DFT results

* VSnTlBr₆ [P312, no. 149]: HSE06 hybrid DFT computed smallest direct band-gap energy E_g,dir 1.01 eV, computed band gap including spin-orbit coupling 0.86 eV
* Ag2CdCl4 [I-42m]: HSE06 hybrid DFT computed smallest direct band-gap energy E_g,dir 3.23 eV, computed band gap including spin-orbit coupling 3.18 eV